First-principles data

Y$_{3}$C$_{2}$ [C2/m], (40$\bar{1}$) facet; DFT (r2SCAN); work function 2.9 eV
L10 PtZn, (100) facet; DFT-PBEsol; work function 4.5 eV
Pr$_{2}$Si$_{2}$C$_{9}$ [P6/mmm], (0001) facet; r2SCAN+rVV10; work function 3.3 eV
SnVO$_{4}$ [Cmmm], (201) facet; r2SCAN+rVV10; work function 4.8 eV
Cu$_{2}$AuZn$_{3}$ [Immm], (112) facet; DFT (r2SCAN); work function 4.5 eV
TaPt [Pmma], (111) facet; DFT (r2SCAN); work function 4.6 eV
Li$_{2}$Zr$_{5}$N$_{7}$ [I4/mmm], (001) facet; DFT-PBEsol; work function 3.4 eV
Mg$_{3}$Cu$_{2}$ [P4$_{2}$/mnm], (310) facet; DFT (r2SCAN); work function 3.9 eV
Th3InN [Pm-3m], (111) surface; DFT (r2SCAN); work function 3.6 eV
cubic Ni$_{4}$N, (111) facet; RPBE; work function 5.3 eV
Rh$_{2}$HfIn [I4/mmm], (112) facet; DFT (r2SCAN); work function 4.4 eV
HfZnGaAl [Pmmm], (110) facet; DFT (r2SCAN); work function 4.1 eV
KNb12C8Se8 [P-3m1], (0001) surface; DFT (r2SCAN); work function 2.3 eV
Zr5O2N5 [C2/m], (101) surface; DFT (r2SCAN); work function 3.7 eV
PrNiGe$_{3}$ [Cmmm], (101) facet, spin-unpolarized; DFT (r2SCAN); work function 3.7 eV
ε-Ti$_{2}$N, (211) facet; DFT (r2SCAN); work function 3.4 eV
ZrNiSi$_{2}$ [P4/nmm], (101) facet; DFT (r2SCAN); work function 4.8 eV
RhPtGe$_{4}$ [P4/mmm], (102) facet; DFT (r2SCAN); work function 4.7 eV
FePd$_{3}$Cd [Cmmm], (010) facet; DFT (r2SCAN); work function 4.5 eV
Mg$_{3}$In$_{4}$ [R$\bar{3}$], (14$\bar{5}$0) facet; r2SCAN+rVV10; work function 3.9 eV
Zr$_{2}$Co$_{5}$AlB$_{2}$ [P4/mbm], (101) facet; DFT (r2SCAN); work function 3.8 eV
ZrAuZn [P63/mmc], (10-12) surface; DFT (r2SCAN); work function 4.1 eV
VMnP [Pnma], (101) facet; r2SCAN+rVV10; work function 4.5 eV
CuSb [P6$_{3}$/mmc], (10$\bar{1}$1) facet; DFT (r2SCAN); work function 4.4 eV
NaBa2Y3Ag3Te9 [Cmcm], (011) surface; DFT (r2SCAN); work function 5.4 eV
LaCo$_{9}$Ge$_{4}$ [I4/mcm], (110) facet; DFT (r2SCAN); work function 3.6 eV
ZrSiSe [P4/nmm], (001) facet; DFT (r2SCAN); work function 4.8 eV
WSi [P4/nmm], (001) facet; DFT (r2SCAN); work function 4.2 eV
RaPt$_{2}$ [P6/mmm], (10$\bar{1}$1) facet; r2SCAN+rVV10; work function 3.6 eV
Pd$_{2}$GaSn$_{3}$ [R$\bar{3}$m], (0001) facet; DFT (r2SCAN); work function 4.3 eV
LuNi2Al3 [P6/mmm], (11-21) surface, no spin; DFT (r2SCAN); work function 4.3 eV
TiTa$_{2}$Au$_{2}$C$_{2}$ [R$\bar{3}$m], (0001) facet; DFT (r2SCAN); work function 4.2 eV